## monoclinic ScC3N5 (P21/c)
r²SCAN+rVV10 results
calculated least direct gap: 2.07 eV